Calculated properties

compound	symmetry	case	method	remark	result
TiCrN (100) surface	P4/nmm	5.9 Å film	r²SCAN	doubtful	workfunction 3.63 eV
Ti2WNi	Fm-3m	Mo substituting for Ti (MoTi), 1 in 16	r²SCAN	-	electronic DOS in a window of about ±0.4 eV centered on the Fermi energy 0.650 states/eV per atom